* α-Fe: r2SCAN, with independent particles k (film, λ = 193 nm) 1.56, real part of the film's complex refractive index at 193 nm 0.81, film thickness required to reach an optical density of 3 at 193 nm 74 nm
* orthorhombic AgAsSe in #62: r2SCAN+rVV10, with independent particles k (film, λ = 193 nm) 1.48, real part of the film's complex refractive index at 193 nm 2.02, film thickness required to reach an optical density of 3 at 193 nm 71 nm
* cubic Sb in #229: r2SCAN+rVV10, with independent particles k (film, λ = 193 nm) 2.28, real part of the film's complex refractive index at 193 nm 0.52
* monoclinic Mg3Se4O10Cl2 in #12: r2SCAN+U with the gap of HSE06, with independent particles k (film, λ = 193 nm) 0.47, real part of the film's complex refractive index at 193 nm 2.18
* 3R-CaSi2 in R-3m: r2SCAN, with independent particles k (film, λ = 193 nm) 2.24, real part of the film's complex refractive index at 193 nm 1.00
* orthorhombic Pr2InN in #63: r2SCAN, with independent particles k (film, λ = 193 nm) 1.60, real part of the film's complex refractive index at 193 nm 1.30
* orthorhombic Fe7Ni5 in #65: r2SCAN, with independent particles k (film, λ = 193 nm) 1.66, real part of the film's complex refractive index at 193 nm 1.06
* BaIn2Ge2 in P-3m1: r2SCAN, with independent particles k (film, λ = 193 nm) 2.00, real part of the film's complex refractive index at 193 nm 0.64
* tetragonal Sr2GaTaO6 in #87: r2SCAN+U with the gap of HSE06, with independent particles k (film, λ = 193 nm) 0.60, real part of the film's complex refractive index at 193 nm 3.05
* tetragonal Au3Ge in #139: r2SCAN, with independent particles k (film, λ = 193 nm) 1.75, real part of the film's complex refractive index at 193 nm 1.31
* Nd2Mn3Cu9As7 in P-6: r2SCAN, with independent particles k (film, λ = 193 nm) 2.23, real part of the film's complex refractive index at 193 nm 1.92
* Tb in R-3m: r2SCAN, with independent particles k (film, λ = 193 nm) 1.43, real part of the film's complex refractive index at 193 nm 0.81
* AuGaSn in P4/nmm: r2SCAN+rVV10, with independent particles k (film, λ = 193 nm) 1.75, real part of the film's complex refractive index at 193 nm 0.93
* rhombohedral Dy2CO in #166: r2SCAN, with independent particles k (film, λ = 193 nm) 1.21, real part of the film's complex refractive index at 193 nm 2.35
* monoclinic KLaSiSe4 in #4: r2SCAN with the gap of HSE06, with independent particles k (film, λ = 193 nm) 1.55, real part of the film's complex refractive index at 193 nm 2.57
* cubic ordered In0.75Al1.25O3 in #230: r2SCAN with the gap of HSE06, with independent particles k (film, λ = 193 nm) 0.36, real part of the film's complex refractive index at 193 nm 2.12
* orthorhombic CaTiO3 in Pnma: r2SCAN with the gap of HSE06, with independent particles k (film, λ = 193 nm) 1.47, real part of the film's complex refractive index at 193 nm 1.67
* hexagonal P in #194: r2SCAN+D4 with the gap of HSE06, with independent particles k (film, λ = 193 nm) 2.16, real part of the film's complex refractive index at 193 nm 2.25
* Sb16Te3 in R-3m: r2SCAN+rVV10, with independent particles k (film, λ = 193 nm) 1.73, real part of the film's complex refractive index at 193 nm 0.91
* orthorhombic BiInO4 in #65: r2SCAN, with independent particles k (film, λ = 193 nm) 0.69, real part of the film's complex refractive index at 193 nm 2.15, film thickness required to reach an optical density of 3 at 193 nm 151 nm
* orthorhombic Ga3PSe3 in #31: r2SCAN with the gap of HSE06, with independent particles k (film, λ = 193 nm) 2.44, real part of the film's complex refractive index at 193 nm 2.14
* ullmannite-type PdSbS: r2SCAN+rVV10, with independent particles k (film, λ = 193 nm) 1.48, real part of the film's complex refractive index at 193 nm 1.66